First-principles data

- TS geometry for migration of atomic nitrogen into the RuAl(100) surface terminated by Al, the least strongly bound of 5.6 N/nm² adsorbed atoms (4 per cell), the others staying on the surface, on the path between its preferred site in the top 2.15 Å and its preferred site 2.15 to 4.3 Å below the surface: rev-vdW-DF2 largest displacement of a host atom (in the cell, from all its N atoms together) 0.56 Å, strain energy of the host lattice (in the cell, from all its N atoms together) 3.46 eV
- N at a subsurface interstitial site of Si-terminated TaSi₂(101̄2), 5 N* per cell, areal density 4.9 nm⁻², weakest-binding one moved to its minimum-energy site 2.15–4.3 Å under the surface, other N* staying adsorbed: rev-vdW-DF2 largest displacement of a host atom (in the cell, from all its N atoms together) 1.06 Å, strain energy of the host lattice (in the cell, from all its N atoms together) 3.71 eV